First-principles data

mBEEF gives D019 MoCo3 (P63/mmc) a density of states within about 0.2 eV of the Fermi level of 0.677 states/eV per atom, a spin polarisation near the Fermi level of 23.50 % and a largest spin moment on one atom of 0.690 μB.
rMS-RPBEl predicts that U2Rh2Ga (P4/mbm) has a density of states within about 0.2 eV of the Fermi level of 2.075 states/eV per atom, a spin polarisation near the Fermi level of 50.27 % and a largest spin moment on one atom of 1.251 μB.
PBEsol predicts that Ba2PtCu (R3m) ((0001) in-plane biaxial strain of -1.5%) has a density of states within about 0.2 eV of the Fermi level of 0.956 states/eV per atom, a mean Fermi velocity of 2.870 10⁵ m/s, an energy relative to the unstrained cell of 4.202 meV/atom and a mean in-plane stress, positive in tension of -1.173 GPa.
r2SCAN gives Ti5WNi4 (P4/mmm) a density of states within about 0.2 eV of the Fermi level of 1.153 states/eV per atom.